skutterudite IrP3 (Im-3), (110) surface, ending in half a plane of P over 2 P by DFT-r2SCAN -> vacuum work function 5.04 eV
ordered MgSiAs1.5P0.5 (C2), Nb_Si by r2SCAN with HSE06 band edges -> photoluminescence linewidth at 300 K for recombination of a conduction-band electron with the defect in charge state +1 0.21 eV
cubic LaAlO3 (Pm-3m) by DFT-r2SCAN -> heat of formation -3.61 eV per atom [experiment: La2Al2O6 (R-3c): formation enthalpy -3588 kJ/mol (298 K)]
Be0.967V0.033Te (F-43m), randomly mixed alloy by DFT-r2SCAN -> mean nearest-neighbor Be–Te bond distance 2.45 Å, mean nearest-neighbor V–Te bond distance 2.67 Å
Dy2O3 (Ia-3), Ga on Dy's site, site 8a at 0 0 0 by r2SCAN with HSE06 band edges -> non-4f unpaired-electron count for net charge +2 0.00, non-4f unpaired-electron count for net charge +1 1, non-4f unpaired-electron count for net charge 0 0.00, non-4f unpaired-electron count for net charge -2 0.00
E-type Gd2Si2O7 (Pnma), neutral V_Si, Si-rich chemical potential, lattice site 4c, frac. coords. [0.18, 0.25, 0.62] by DFT-r2SCAN -> energy of formation 12.56 eV
Zn3BeS4 (I-42m), (001) surface, ending in half a plane of Zn over 2 S by DFT-r2SCAN -> mean of the two principal surface stresses (tension positive) -0.4 N/m
Ca4SiN4 (P21/c), Cr_Ca, 4e site (0.05, 0.08, 0.38) by r2SCAN with HSE06 band edges (remark: further charges may be stable) -> E(4+/3+) - E_VBM 0.36 eV, E_CBM - E(4+/3+) 2.10 eV, E(3+/2+) - E_VBM 0.51 eV, E_CBM - E(3+/2+) 1.95 eV, E(2+/+) - E_VBM 1.09 eV, E_CBM - E(2+/+) 1.37 eV
ordered Mg0.5Cd0.25Zn0.25S(102) slab (I-42m), Mg2CdZnS4-terminated, with Mg2CdZnS4 beneath by DFT-r2SCAN -> outward displacement of the outermost S atoms relative to the slab centre 0.11 Å, outward displacement of the outermost Mg atoms relative to the slab centre -0.37 Å, outward displacement of the outermost Cd atoms relative to the slab centre -0.40 Å, outward displacement of the outermost Zn atoms relative to the slab centre -0.46 Å
Tm-Ir compound Tm3Ir (Pnma), (001) slab, Ir-terminated, with Tm beneath by DFT-r2SCAN -> vacuum work function 3.41 eV
InGa3O6 (P-1), interstitial H by DD-RSH-CAM -> E(+/0) - E_VBM 5.19 eV, E_CBM - E(+/0) 0.03 eV
CsLiHgS2 (Cmme), Li on Hg's site by r2SCAN+rVV10 with HSE06 band edges -> number of unpaired electrons (q = +1) 0.00, number of unpaired electrons (q = 0) 1, number of unpaired electrons (q = -1) 0.00
perovskite Ti3AlN(110) slab, terminated by a half layer of Ti, with TiAlN beneath by DFT-r2SCAN -> mean of the two principal surface stresses (tension positive) 1.2 N/m
AgZnInTe3 (silver zinc indium telluride) (Cm), Sn_In by r2SCAN+rVV10 with HSE06 band edges -> zero-phonon line (ZPL) for hole capture at q = 0 0.65 eV, dFC (hole capture, initial charge state 0) 0.21 eV, avg. phonon energy (h⁺ capture at q = 0) 14 meV, lower limit of the Huang-Rhys parameter for hole capture at q = 0 14.6, classical barrier ΔEb for non-radiative hole capture in the 0 charge state 0.24 eV, emission peak energy for radiative hole capture in charge state 0 0.44 eV
ordered Sb2Se1.5S1.5(103) slab (P21/m), Se-terminated, with S (out of SbS2), SbSe, 2 Sb, SbS (out of SbS2) and Se beneath, from the bulk band edges by DFT-HSE06 -> electron affinity 4.22 eV
YAlS3 (yttrium aluminum sulfide) (Pnma), (100) slab, terminated by 2 S, with Y beneath, from the bulk band edges by DFT-r2SCAN -> electron affinity 3.66 eV
GdTe2 (gadolinium telluride) (P4/nmm), (100) slab, terminated by a half layer of GdTe2, with GdTe2 beneath by r2SCAN+rVV10 -> magnetic moment within the atomic spheres of the uppermost Gd atoms 7.04 μ_B
SrGaTaO5 (strontium gallium tantalum oxide) (C2/c), Mg_Ga by r2SCAN with HSE06 band edges -> E(0/-) - E_VBM 1.15 eV, E_CBM - E(0/-) 4.08 eV
NiAuBi2 (P-3m1), (10-10) surface, ending in Bi over NiAu by DFT-r2SCAN -> outward displacement of the outermost Bi atoms relative to the slab centre -0.14 Å
Na2Ca3B5O8(SO4)2(OH)2Cl (C2/c), Cl_O, on the 8f position with (x, y, z) = (0.22, 0.03, 0.39) by r2SCAN with HSE06 band edges -> E(+/-) - E_VBM 4.64 eV, E_CBM - E(+/-) 2.87 eV
CdTe (cadmium telluride), Cd-vacancy-assisted migration of Cd-site In, q=-1 by RPA+ on r2SCAN's orbitals (remark: this method missed its lab check) -> ΔEm for three-dimensional migration 1.34 eV
1T-ZrS2, Nb_Zr by r2SCAN+rVV10 with HSE06 band edges -> emission linewidth at 300 K for hole capture by the 0 charge state 0.32 eV
Ti6C5 (titanium carbide) (C2/m) by DFT-r2SCAN -> mean atomic volume 11.1 Å³ per atom
Y6In2O (yttrium indium oxide) (Fm-3m), (100) slab, Y4O-terminated, with Y2In2 beneath by DFT-r2SCAN -> vacuum work function 3.26 eV
Sr2Cu2S3 (strontium copper sulfide) (C2/m), (001) slab, S-terminated, with Cu beneath by DFT-r2SCAN -> E_surf 0.43 J/m²
BaZnMnF6 (barium zinc manganese fluoride) (P312), (10-10) slab, terminated by 2 F, with Mn beneath, from the bulk band edges by r2SCAN+U -> ionization potential (IP) 5.87 eV
YPt5Al2 (I4/mmm), (101) surface, ending in Pt over Pt and Al by DFT-r2SCAN -> vacuum work function 4.80 eV
Mg2InPN4 (Pmn21), Mg_In by r2SCAN with HSE06 band edges (remark: further charges may be stable) -> photoluminescence linewidth at 300 K for recombination of a conduction-band electron with the defect in charge state 0 0.51 eV
CuZn2GaS4 (copper zinc gallium sulfide) (I-42m), H_i, growth conditions giving the lowest defect formation energy by r2SCAN with HSE06 band edges -> energy of formation for net charge +1 with the electron chemical potential at the VBM 0.66 eV, energy of formation for net charge 0 with the electron chemical potential at the VBM 2.47 eV, energy of formation for net charge -1 with the electron chemical potential at the VBM 3.91 eV
BaGa2Ge2O8 (P21/c), interstitial O by r2SCAN with HSE06 band edges -> number of unpaired electrons (q = +2) 0.00, number of unpaired electrons (q = +1) 1, number of unpaired electrons (q = 0) 0.00, number of unpaired electrons (q = -1) 1, number of unpaired electrons (q = -2) 0.00
La15GdO24 (C2), (110) surface, ending in LaO2 over O, from the bulk band edges by DFT-r2SCAN -> electron affinity 0.46 eV
K3ErSi3O8(OH)2 (Pnma), K on Er's site by r2SCAN with HSE06 band edges (remark: further charges may be stable) -> non-4f unpaired-electron count for net charge -1 1, non-4f unpaired-electron count for net charge -2 0.00